{"compound": "Al4Te2SeS", "space_group": "Pm, No. 6", "method": "DFT-PBE", "remark": "doubtful", "mean electron mass [m_e]": 0.57}
{"compound": "AlGaIn2Se6", "space_group": "Cm, No. 8", "method": "DFT-PBE", "mean electron mass [m_e]": 0.15}
{"compound": "TiHfMg4O8", "space_group": "P222_1, No. 17", "method": "TPSS", "remark": "doubtful", "mean electron mass [m_e]": 4.95}
{"compound": "GeSi2N4", "space_group": "Pm, No. 6", "system": "-2.4% biaxial strain in the (100) plane", "method": "GFN1-xTB (tight binding)", "mean electron mass [m_e]": 1.15}
{"compound": "SnHf2Pb3O9", "space_group": "Cm, No. 8", "method": "DFT-r2SCAN", "remark": "doubtful", "mean electron mass [m_e]": 0.36}
{"compound": "wurtzite AlSb", "space_group": "P63mc", "system": "+0.75% biaxial strain in the (0001) plane", "method": "MS2", "mean electron mass [m_e]": 0.17, "expt.": "unstrained AlSb (zincblende, F-43m): electron mass 0.39 m_e"}
{"compound": "WTeMo2O12", "space_group": "P4", "system": "-1.5% biaxial strain in the (100) plane", "method": "GLLB-SC", "remark": "doubtful", "mean electron mass [m_e]": 0.37}
{"compound": "GeC3O8", "space_group": "C2", "system": "+1.5% biaxial strain in the (001) plane", "method": "DFT-PBEsol", "mean electron mass [m_e]": 0.87}
{"compound": "Zn5CdS6", "space_group": "P3m1, No. 156", "system": "+3% biaxial strain in the (0001) plane, other dimensions held", "method": "PBEsol+D3", "mean electron mass [m_e]": 0.14}
{"compound": "GaAgSSe", "space_group": "Cc, No. 9", "method": "DFT (LDA)", "mean electron mass [m_e]": 0.09}
{"compound": "SnGeSTe", "space_group": "R3m, No. 160", "system": "+3.38% shear strain between [1-100] and [0001]", "method": "optB88-vdW", "mean electron mass [m_e]": 0.18}
{"compound": "ScLa2InO6", "space_group": "R3", "method": "DFT (LDA)", "mean electron mass [m_e]": 0.71}